| crystal | symmetry | case | functional | remark | result | expt. |
|---|---|---|---|---|---|---|
| Mg₂Cd₂Se₃Te | No. 156 | - | r²SCAN+D3(BJ) | doubtful: it includes the strain energy of another functional's geometry | energy of formation -0.98 eV per atom | - |
| Ge3Si3N8 | Pm | - | DFT (PBE) | - | calculated widest gap near the Fermi level 3.459 eV; calculated gap between filled and empty levels 3.459 eV | - |
| AlGaCl6 | C2 | sheet, 1 layer | DFT-LDA | - | electron affinity 4.35 eV | - |
| rock salt PbSe(0 0 1) slab | - | thickness t = 6.1 Å | DFT (PBE) | - | electron affinity 3.04 eV | PbSe (Fm-3m): electron affinity = 4.2 eV |